DFT results

K2PdC2 in P-3m1, +1.5% uniaxial strain along [0001] by DFT (PBEsol) -> minimum optical phonon frequency ω_min at the Γ point (imaginary modes negative) 53.21 cm-1